Simulation summary

Formula, Space group, System, Functional, Remark, Result
NiPt, "R-3m, no. 166", -, DFT (PBEsol), -, lattice constant a 2.677 Å; lattice constant c 12.55 Å; density 16.23 g/cm³; mean distance to the nearest neighbour 2.601 Å
Pb2BiTaO6, R-3, -, MACE-MPA-0 (machine-learned potential), -, volume 15.6 Å³ per atom
W2Sn2S3Se5, "P3m1, no. 156", -, PBE+D3(BJ), -, density of states within about 0.4 eV of the Fermi level 0.208 states/eV per atom
SnO, -, "sheet, +0.8% biaxial strain in its plane", DFT (PBE), -, electron affinity 2.86 eV
Co2Ni3Si10, "I4/mmm, no. 139", -, GFN1-xTB (tight binding), without LO-TO splitting, top optical phonon 372 cm⁻¹
Ba2ScTaO6, "P4/mmm, no. 123", -, DFT-LDA, doubtful: it includes the strain energy of another functional's geometry, energy of formation -3.53 eV per atom
zinc silicon nitride, "R3m, no. 160", (0001)-plane biaxial strain: +1.6%, mBJ, -, calculated smallest direct gap 0.977 eV
Sn4C3Ge, "P3m1, no. 156", "(11-20) in-plane biaxial strain of +1.5%, no out-of-plane cell relaxation", DFT-LDA, -, "density of states within about 0.2 eV of the Fermi level 0.173 states/eV per atom; energy relative to the unstrained cell 6.371 meV/atom; mean in-plane stress, positive in tension 3.598 GPa"